r²SCAN gives As/Ru site exchange in ThCr2Si2-type BaRu2As2 (space group I4/mmm) (charge: 0) an E_f (close antisite pair) of 5.07 eV.
r²SCAN gives the (11-20) surface of Ti3S4 (space group P63/m) (ending in half a plane of S over Ti) a specific surface energy of 0.82 J m⁻².
HSE06 gives a vacancy of Zn next to a vacancy of Zn in ZnTe (space group F-43m) (remark: v_Zn–v_Zn can rearrange into a lower defect; shallow levels aren't counted) a minimum stable charge of -4 e.
r2SCAN with HSE06 band edges predicts that a S-for-F substitution (S_F) in Sr2TeF2 (space group I4/mmm) (remark: further charges may be stable) has a number of unpaired electrons (q = 0) of 1 and a number of unpaired electrons (q = -1) of 0.00.
r²SCAN predicts that V4Zn5(110) surface (space group I4/mmm) (outermost layer V2Zn, subsurface V2Zn) has a vacuum work function of 4.33 eV.
HSE06 gives the Y-N pair (Y_Sn–N_O) in tetragonal SnO (remark: N_O–Y_Sn(0) has rearranged away from the named sites) a pair binding energy (Fermi energy at the valence band edge, energy released on pairing) of 0.12 eV, a pair binding energy (Fermi energy at mid-gap, energy released on pairing) of 0.12 eV, a pair binding energy (Fermi energy at the conduction band edge, energy released on pairing) of 0.12 eV and a pair binding energy (neutral pair from neutral constituents, energy released on pairing) of 0.74 eV.
r²SCAN predicts that Be migration by the interstitial mechanism in Si2N2O (space group Cmc21) (orthorhombic, charge +2) has a migration energy (Em) parallel to [0 0 1] of 0.96 eV, an upper-bound estimate of the (1 0 0) in-plane migration energy barrier of 2.04 eV and an upper limit of the migration energy for three-dimensional diffusion of 3.92 eV.
r2SCAN with HSE06 band edges gives interstitial Ti in HfTi3O8 (space group P-1) (remark: further charges may be stable) a free-to-bound emission linewidth at 300 K (hole capture in charge state +3) of 0.67 eV.